Within RPBE on r2SCAN geometries, Hf on Ta's site in amorphous Ir45Ta55 (mean over sites) (remark: the same calculation in r2SCAN missed its lab check; a learned potential made the glass; only 1 site gave a value; sites were chosen for an easy hop of the host's atom) is found to have a vacancy-mechanism activation energy referenced to Ta self-diffusion, ΔEm − Eb with Eb positive for attraction of -1.30 eV.
rhenium in place of an tantalum atom in amorphous Cu50Ta50 (mean across local environments, one per site) was studied in DFT-r2SCAN (remark: this method missed its lab check; a learned potential made the glass; only 1 site gave a value; sites were chosen for an easy hop of the host's atom), where its vacancy-mechanism activation energy referenced to Ta self-diffusion, ΔEm − Eb with Eb positive for attraction equals 1.54 eV.
Within PBEsol on r2SCAN geometries, antimony in place of an tantalum atom in amorphous Ta50N32O18 (mean across local environments, one per site) (remark: not checked against measurements; a learned potential made the glass; other atoms move most in some hops; some hops differ from the host atom's; only 2 sites gave a value; sites were chosen for an easy hop of the host's atom) is found to have a vacancy-mechanism activation energy referenced to Ta self-diffusion, ΔEm − Eb with Eb positive for attraction of -0.58 eV.
Within DFT-r2SCAN, Sb on Ta's site in amorphous Cu50Ta50 (mean over sites) (remark: this method missed its lab check; a learned potential made the glass; only 2 sites gave a value; sites were chosen for an easy hop of the host's atom) is found to have a vacancy-mechanism activation energy referenced to Ta self-diffusion, ΔEm − Eb with Eb positive for attraction of -0.37 eV.
Within DFT-r2SCAN, zinc in place of an tantalum atom in amorphous Ru50Ta50 (mean across local environments, one per site) (remark: this method missed its lab check; a learned potential made the glass; only 2 sites gave a value; sites were chosen for an easy hop of the host's atom) is found to have a vacancy-mechanism activation energy referenced to Ta self-diffusion, ΔEm − Eb with Eb positive for attraction of -0.62 eV.